First-principles data

## a-HfO2 slab with 6.7 surface OH per nm², (cyclopentadienyl)tris(dimethylamido)hafnium adsorbed, cell footprint 1.19 nm²
transition-state theory on ωB97M-V//r2SCAN+rVV10 results
remark: not checked against measurements; includes a rearrangement of the surface; one patch of a glass that a learned potential made
activation energy for molecular desorption from the Arrhenius equation at 250 °C: 1.78 eV
log10 of the molecular desorption rate constant in s⁻¹ at 150 °C: 2.4
log10 of the molecular desorption rate constant in s⁻¹ at 250 °C: 6.4
log10 of the molecular desorption rate constant in s⁻¹ at 350 °C: 9.2
log10 of the molecular desorption rate constant in s⁻¹ at 450 °C: 11.1

## anatase TiO2 [I41/amd], Mn on Ti's site, in its lowest form at each charge
DFT (r2SCAN) results
remark: not checked against measurements
(−/0) thermodynamic transition level above the valence band edge: 2.13 eV
pressure coefficient of ε(0/-1) − E_V: 28 meV/GPa
shift per unit pressure of the (0/-1) trap depth measured from the conduction band edge, E_C − E_T: -31 meV/GPa

## OH-terminated SiO2(101) (α-cristobalite, single silanols, 4.9 OH nm⁻²), etch step (*O)3Si(CF3) + HF(g) + H2O(g) → (*O)2SiF(CF3) + *OH + H2O(g) (HF breaking the Si-O back bond, with H2O as the proton's relay), computational cell spanning 1.63 nm² in the surface plane
HSE06-D3(BJ)//r2SCAN+rVV10 results
remark: not checked against measurements
total binding energy of the two coadsorbed reactants relative to the free molecules and surface (negative if bound): -1.32 eV
ΔE_rxn with reactants and products at infinite separation: 0.96 eV
energy of reaction for the most favourable site examined, with reactants and products at infinite separation: -0.32 eV

## the reaction C2H5* → CH3CH* + H* on Ir(211)
rev-vdW-DF2 results
remark: this method missed its lab check
activation energy (E_a) relative to the adsorbed reactant state: 0.11 eV